First-principles data

compound	space group	method	result
MnCo2Ni3	C2/m, monoclinic	MACE-MPA-0 (machine-learned potential)	volume 11.3 A^3/atom
InGa2BN4	Pm, monoclinic	LAK	direction-averaged hole mass mh (harmonic mean) 0.459 mₑ